When a Ta4TiC5(010) slab (space group Immm, orthorhombic) (8.8 Å thick film) is calculated with GAM, the near-Fermi-level density of states (DOS, window half-width ≈ 0.2 eV) is 0.323 states/eV per atom.

When the point defect V_F^0 in Cs2KMoF6 (space group Fm-3m, cubic) (30-atom supercell, elemental reference states) is calculated with HSE06 (remark: doubtful: it includes the strain energy of another functional's geometry), the E_form is 5.7 eV.